Calculated properties

formula, symmetry, system, method, cell volume per atom [Å3/atom]
tetragonal C1 Hf4 N1, "P-421m, No. 113", 2/2 SL, MACE-MPA-0 (machine-learned potential), 16
orthorhombic Hg1 Se1 Te1 Zn1, "Pmm2, No. 25", -, PET-OMAD-S (machine-learned potential), 28
monoclinic La1 Lu1 O8 Ta2, "C2, No. 5", 1/1 SL, SevenNet-0 (machine-learned potential), 13
CsNaTe, P4/nmm, -, PET-MAD-S 1.6 (machine-learned potential), 40